Within r2SCAN, a Ti interstitial defect (Tiᵢ) in monoclinic HfO₂ (lowest-energy structure taken separately for each charge) (remark: not checked against measurements) is found to have a lowest principal elastic dipole moment at charge +4 and EF = Ev (positive sign: defect expands the lattice) of 4.0 eV, an elastic dipole tensor, middle principal component, q = +4, EF at VBM, positive if the defect expands the lattice of 17.0 eV and an elastic dipole tensor, max. principal value (q = +4, EF at VBM, > 0 for expansion) of 29.1 eV. Within DD-r²SCAN, the B-H pair (B_C–Hᵢ) in 4H-SiC (lowest-energy structure taken separately for each charge) (remark: not checked against measurements) is found to have an algebraically smallest eigenvalue of Pij, the elastic dipole tensor, in the 0 charge state (positive if the crystal expands) of 5.7 eV, an intermediate eigenvalue of the elastic dipole tensor in charge state 0 (positive for lattice expansion) of 10.5 eV and a highest principal component of the elastic dipole tensor, P_max (charge state 0, positive for expansion of the host) of 11.5 eV.